Computed values

According to PET-OMat-S+D3(BJ) (machine-learned potential), orthorhombic BiSbS2Br2 (space group Pmn21, No. 31) has a shear modulus (Hill average) of 14.05 GPa, a Young's modulus (Hill average) of 35.45 GPa, a highest zone-centre vibration of the computed cell of 316.0 cm⁻¹, an energy of mixing from SbSBr and BiSBr in the Pnma structure of -1.984 meV/atom and a Poisson's ratio (Hill average) of 0.261. At the PET-MAD-S 1.6 (machine-learned potential) level, cubic Cs3KF4 (space group Pm-3m, No. 221) shows a shear modulus (Hill average) of 11.99 GPa, a Young's modulus (Hill average) of 31.11 GPa, a highest zone-centre vibration of the computed cell of 169.1 cm⁻¹, a Poisson's ratio (Hill average) of 0.297, a longitudinal speed of sound in a polycrystal of 3.156 km/s and a transverse speed of sound in a polycrystal of 1.696 km/s. According to MACE-MPA-0 (machine-learned potential), monoclinic GaAlGeO5 (space group Pc, No. 7) has a shear modulus (Hill average) of 63.88 GPa and a Young's modulus (Hill average) of 161.9 GPa. At the DFT-PBE level, tetragonal tantalum tetratelluride (TaTe4) (space group P4/mcc, No. 124) shows a shear modulus (Hill average) of 19.88 GPa, a Young's modulus (Hill average) of 49.58 GPa, an elastic constant C11 of 66.76 GPa, an elastic constant C12 of 19.12 GPa, an elastic constant C13 of 8.88 GPa and an elastic constant C33 of 87.29 GPa. According to PET-OMat-S+D3(BJ) (machine-learned potential), triclinic AlIn3Ga2As6 (space group P1, No. 1) has a shear modulus (Hill average) of 29.82 GPa, a Young's modulus (Hill average) of 76.88 GPa, a highest zone-centre vibration of the computed cell of 336.5 cm⁻¹, an energy of mixing from In2GaAs3 and Al2GaAs3 in the Cc structure of 5.840 meV/atom, a Poisson's ratio (Hill average) of 0.289 and a Vickers hardness (empirical estimate) of 4.502 GPa. According to rigid-ion Morse (force field), orthorhombic MnNiTiO4 (space group Imma, No. 74) (remark: not the ground state) has a shear modulus (Hill average) of 71.85 GPa, a Young's modulus (Hill average) of 186.0 GPa, a highest zone-centre vibration of the computed cell of 813.6 cm⁻¹, an energy of mixing from Ni2TiO4 and Mn2TiO4 in the Fd-3m structure of 12.41 meV/atom, a Poisson's ratio (Hill average) of 0.294 and a longitudinal speed of sound in a polycrystal of 7.166 km/s. At the PET-OMAD-S (machine-learned potential) level, orthorhombic HfTiSi4 (space group Amm2, No. 38) shows a shear modulus (Hill average) of 94.18 GPa and a Young's modulus (Hill average) of 228.5 GPa. At the SevenNet-0 (machine-learned potential) level, monoclinic Ba3In2Sb4 (space group C2/m, No. 12) shows a shear modulus (Hill average) of 7.60 GPa, a Young's modulus (Hill average) of 20.51 GPa and a highest zone-centre vibration of the computed cell of 109.3 cm⁻¹.